Simulation summary

2H-silver / EAM (force field) (remark: without LO-TO splitting) / top zone-centre optical mode: 172 cm^-1
rock-salt hafnium nitride (Fm-3m) / GGA-PBE (remark: without LO-TO splitting) / top zone-centre optical mode: 487 cm^-1